Calculated properties

Crystal  Space group  Case  Method  Result
ordered In0.75Al0.25As  P-43m  substitutional K on the Al site (K_Al), chemically ordered alloy  r2SCAN+rVV10  Bader charge of the K atom in charge state +1 0.77 e; Bader charge of the K atom in charge state 0 0.76 e; Bader charge of the K atom in charge state -2 0.74 e
ordered In0.125Al0.875N  Cm  interstitial K atom (K_i), chemically ordered alloy  r2SCAN  Bader charge of the K atom in charge state +1 0.57 e